Simulation summary

Compound	Symmetry	Case	Method	Result
Co4CuIn	F-43m	-	HSE06	near-Fermi-level density of states (DOS, window half-width ≈ 0.2 eV) 0.436 states/eV per atom; spin polarization P close to the Fermi level -39.31 %; maximum spin magnetic moment on a single atom 1.888 Bohr magnetons
orthorhombic Co2NiRh	Pmm2	(001) plane strained biaxially by +1.5%, remaining dimensions unchanged	r2SCAN	near-Fermi-level density of states (DOS, window half-width ≈ 0.2 eV) 0.666 states/eV per atom; average vF 3.728 10⁵ m/s; spin polarization P close to the Fermi level -51.51 %; maximum spin magnetic moment on a single atom 2.030 Bohr magnetons
Ti2V2Si2C	Cm	at 6 GPa	PBEsol	near-Fermi-level density of states (DOS, window half-width ≈ 0.2 eV) 0.649 states/eV per atom
hexagonal CSTa2	P6_3/mmc	-	rVV10	near-Fermi-level density of states (DOS, window half-width ≈ 0.2 eV) 0.403 states/eV per atom
NiAs-type MoN	P63/mmc	-	MGGAC	near-Fermi-level density of states (DOS, window half-width ≈ 0.2 eV) 0.461 states/eV per atom; average vF 7.023 10⁵ m/s
trigonal Cu2MgSi2Zn3	P3m1	-	r2SCAN	near-Fermi-level density of states (DOS, window half-width ≈ 0.2 eV) 0.259 states/eV per atom
hexagonal AuBiSr	P-6m2	-	LDA	near-Fermi-level density of states (DOS, window half-width ≈ 0.2 eV) 0.252 states/eV per atom; average vF 3.952 10⁵ m/s
Ag3RhCo6	P3m1	-	PBEsol	near-Fermi-level density of states (DOS, window half-width ≈ 0.2 eV) 0.983 states/eV per atom; spin polarization P close to the Fermi level -52.11 %; maximum spin magnetic moment on a single atom 1.798 Bohr magnetons
monoclinic Se2SnTe2Zr	P2/m	with the lattice vectors of TiSnSe2Te2	r²SCAN+D3(BJ)	near-Fermi-level density of states (DOS, window half-width ≈ 0.2 eV) 0.284 states/eV per atom; Hill shear modulus 16.39 GPa; Hill Young's modulus EH 43.71 GPa; ν (Hill average) 0.334
rhombohedral Fe4Ga2Ni	R-3m	+1.5% isotropic strain within the (0001) plane	PBEsol+SOC	near-Fermi-level density of states (DOS, window half-width ≈ 0.2 eV) 0.520 states/eV per atom; maximum spin magnetic moment on a single atom 2.209 Bohr magnetons; magnitude of the largest atomic orbital magnetic moment 0.054 Bohr magnetons
tetragonal Ag4Ba2GaIn3	P-4m2	+1% uniaxial strain parallel to [110]	PBEsol	near-Fermi-level density of states (DOS, window half-width ≈ 0.2 eV) 0.675 states/eV per atom; strain energy per atom 0.123 meV atom⁻¹; stress along the uniaxial loading direction (positive for tension) 0.214 GPa
tetragonal As3GeZr2	P-4m2	-	TASK	near-Fermi-level density of states (DOS, window half-width ≈ 0.2 eV) 0.282 states/eV per atom
tetragonal CdPt2Sc	P4/mmm	under an applied pressure of 5 GPa	TM	near-Fermi-level density of states (DOS, window half-width ≈ 0.2 eV) 0.267 states/eV per atom; average vF 7.893 10⁵ m/s
monoclinic NbPdSe6Ta	Cm	-	HSEsol	near-Fermi-level density of states (DOS, window half-width ≈ 0.2 eV) 0.125 states/eV per atom
hexagonal yttrium disilicide	-	uniaxial [0001] strain of +2%, laterally clamped	LDA+SOC	near-Fermi-level density of states (DOS, window half-width ≈ 0.2 eV) 0.585 states/eV per atom; average vF 7.000 10⁵ m/s
TiIr3SiGe	P-6m2	-	PBEsol	near-Fermi-level density of states (DOS, window half-width ≈ 0.2 eV) 0.863 states/eV per atom